Computed values

At the DFT (r2SCAN) level, Al-substituting Ni at the [001] symmetric tilt Σ5 (310) grain boundary in CsCl-type NiAl (Al site at 1.3 Å from the GB plane, 1 antisite/0.78 nm²) (remark: not checked against measurements) shows a segregation energy from a substitutional site in bulk NiAl (negative if bound) of -0.61 eV.